## Ta (elemental tantalum) (Im-3m, #229), molybdenum replacing tantalum at the pure screw (1/2)⟨111⟩ dislocation, b = 1/2⟨111⟩, line direction ⟨111⟩, defect spacing of 8.5 Å along the line
r2SCAN on PBEsol geometries results
remark: this method missed its lab check; only the best place tried, as it's hardly bound or is repelled
Eb to the dislocation, positive if attractive: 0.00 eV

## NiI_ads → Ni_ads + I_ads on NiAl(100), Al-terminated
rev-vdW-DF2 results
remark: this method missed its lab check
intrinsic activation energy of the surface step, from the adsorbed reactant: 0.29 eV

## In-Ga-Zn oxide (amorphous, 1:1:4 metal atomic ratio), metal with the most spin at an O vacancy holding one H (charge 0; with one electron trapped on metals)
r2SCAN meta-GGA results
remark: not checked against measurements; a learned potential made the glass; this method's Ga and In couplings were 30 to 70% too small in two measured radicals; the isotropic part lacks core polarization; such forms are almost never the stable ones; some sites may ionize in a larger cell; some sites have a separate and much higher structure than the next lower charge's
Fermi contact hyperfine constant for ¹¹⁵In, mean of 4 cases where the site is In: 5075 MHz
isotropic ¹¹⁵In HFCC (minimum over 4 sites with In as that atom): 2350 MHz
isotropic ¹¹⁵In HFCC (maximum over 4 sites with In as that atom): 7119 MHz
A_iso of ¹¹⁵In, 1σ scatter over 4 sites where that is In: 2063 MHz
⟨A_iso(⁶⁹Ga)⟩ over 5 sites where that is Ga: 1790 MHz
lowest isotropic ⁶⁹Ga hyperfine coupling constant among 5 sites where that is Ga: 1194 MHz

## HfSSe on HfSe2 with the S plane at the interface (S-Hf-Se upward), midway between AbC AcB and AbC BaC stacking, stacking notation starts at the bottom, capitals mark anions, common in-plane lattice imposed on the layers
rev-vdW-DF2 results
remark: not checked against measurements
potential step ΔV (upper minus lower vacuum): -24.7 mV

## In-Ga-Zn oxide (amorphous, 1:3:6 metal atomic ratio), O atom (bonded to 1 Ga and 2 Zn; 3.30 Å from the defect) at an O vacancy holding two H (charge 0; as two H on metals; the missing O was bonded to 4 Zn; nearest metals Zn at 1.8 Å, Zn at 2.1 Å, Zn at 2.4 Å, Zn at 2.8 Å and Ga at 3.4 Å)
HSE06 on r2SCAN geometries results
remark: such values missed their lab check; a learned potential made the glass
¹⁷O quadrupole coupling constant (C_Q): 5.28 MHz

## gaseous Ti(GeH3)(NMe2)3⁻, doublet, anion of: tris(dimethylamido)(germyl)titanium
ωB97X-D3(BJ) results
widest N–Ti–N angle: 112 degrees

## amorphous InGaZnO4 (cooled at 3 K/ps), O atom (bonded to 2 Ga and 1 Zn; 3.03 Å from the defect) at an O vacancy with one H 2.3 Å away (charge -1; as H on metal; the missing O was bonded to 2 In and 1 Ga; the metals nearest to the vacant site are Ga at 1.4 Å, In at 1.8 Å, In at 2.2 Å, Ga at 3.3 Å and Zn at 3.5 Å)
r2SCAN meta-GGA results
remark: such values missed their lab check; a learned potential made the glass; metals trap two of the electrons, and in HSE06 such forms are almost never as stable as charge +1
¹⁷O quadrupole coupling constant (C_Q): 5.39 MHz
asymmetry parameter η of the electric field gradient tensor: 0.20

## Mo (molybdenum) (Im-3m, #229), periodically ordered alloy containing 1 Re_Mo per 16 Mo lattice sites, charge-neutral Mo15Re cell with Pm-3m symmetry, uniaxial tensile loading along [100], all other stress components relaxed to zero
r2SCAN meta-GGA results
relative change in volume ΔV/V0 under 13.8% tensile strain: 5.2 %
relative change in volume ΔV/V0 under 15% tensile strain: 5.2 %

## the gas-phase dissociation Pt(CO)2(NCMe) → Pt(CO)2 + MeCN, NCMe: acetonitrile
CCSD(T)//ωB97X-D3(BJ) results
remark: not checked against measurements
ΔE_diss(0 K): 0.33 eV

## the reaction Ir(hfac)(CO)2* + O* → Ir(CF3C(O)CC(CF3)O)(CO)2* + OH* on Ir(211) precovered with 5.5 O per nm², 1.82 nm² cell, hfac: hexafluoroacetylacetonate
harmonic transition-state theory on r2SCAN+rVV10//rev-vdW-DF2 results
remark: the same calculation in rev-vdW-DF2 missed its lab check on clean surfaces' barriers; the layer rearranges into a higher form than its reference, and a lower one may exist; the search may have missed a lower arrangement of the layer; may be too fast, as any rise to the separated fragments isn't counted
lg(kf/s⁻¹) at 200 °C, site-normalised, unit coverages: 2.4
lg(kf/s⁻¹) at 300 °C, site-normalised, unit coverages: 4.3
lg(kf/s⁻¹) at 400 °C, site-normalised, unit coverages: 5.7

## 2.7 nm⁻² HF adsorbed on β-Si3N4(0001) with 6.0 nm⁻² OH and 6.0 nm⁻² NH, 1.50 nm² supercell
r2SCAN+rVV10 results
remark: a rebuilt layer, which a real surface needn't reach; the starting surface has a lower form
mean QTAIM (Bader) atomic charge of added F bonded to 1 Si: -0.89 e
average F–Si bond length of added F bonded to 1 Si: 1.601 Å

## Ti replacing Ni at the coincidence heterointerface of NiAl(110) and the Si-terminated (111) face of 3C-SiC, solute coverage 1 atom per 1.16 nm², 10:14 coincidence cell, 10.9° rotation, SiC strained 1.4% and -0.6%
r2SCAN meta-GGA results
remark: not checked against measurements; an idealized interface, with no sites tried inside the SiC; includes a transfer of charge that parted faces wouldn't have
segregation energy at the SiC fracture surface relative to substitutional solute in bulk NiAl (negative if favourable): -1.11 eV